First-principles data

* CuAl2 (I4/mcm), free-standing 1.84 nm thick (110) film, 17 atomic layers, both faces Al-terminated and cut 1.35 Å above the next Al layer, with 4.9 O atoms/nm² adsorbed in an ordered layer on the top face, 300 K, current along [001]: r²SCAN (remark: not checked against measurements) ballistic conductance per width (Fermi level shifted by -0.2 eV) 14.8 G₀/nm, ballistic conductance per width (Fermi level shifted by -0.1 eV) 14.7 G₀/nm, ballistic conductance per width (Fermi level shifted by +0.1 eV) 15.3 G₀/nm, ballistic conductance per width (Fermi level shifted by +0.2 eV) 15.7 G₀/nm
* Ru (P63/mmc), free-standing 0.85 nm thick (0001) film, 4 atomic layers, 300 K, current along [11-20]: r²SCAN (remark: not checked against measurements) ballistic conductance per width (Fermi level shifted by -0.2 eV) 19.7 G₀/nm, ballistic conductance per width (Fermi level shifted by -0.1 eV) 19.5 G₀/nm, ballistic conductance per width (Fermi level shifted by +0.1 eV) 19.3 G₀/nm, ballistic conductance per width (Fermi level shifted by +0.2 eV) 17.5 G₀/nm
* RhAl (#221), free-standing (110) nanofilm (thickness 2.95 nm), 14 atomic layers, 300 K, current along [001]: RPBE on rescaled r2SCAN geometries (remark: not checked against measurements) ballistic conductance per width (Fermi level shifted by -0.2 eV) 17.1 G₀/nm, ballistic conductance per width (Fermi level shifted by -0.1 eV) 18.3 G₀/nm, ballistic conductance per width (Fermi level shifted by +0.1 eV) 20.1 G₀/nm, ballistic conductance per width (Fermi level shifted by +0.2 eV) 22.6 G₀/nm
* Rh (#225), free-standing (100) nanofilm (thickness 0.95 nm), 5 atomic layers, 300 K, current along [011]: PBEsol + non-self-consistent spin-orbit coupling on rescaled r2SCAN geometries (remark: not checked against measurements) ballistic conductance per width (Fermi level shifted by -0.2 eV) 22.4 G₀/nm, ballistic conductance per width (Fermi level shifted by -0.1 eV) 21.5 G₀/nm, ballistic conductance per width (Fermi level shifted by +0.1 eV) 21.2 G₀/nm, ballistic conductance per width (Fermi level shifted by +0.2 eV) 21.1 G₀/nm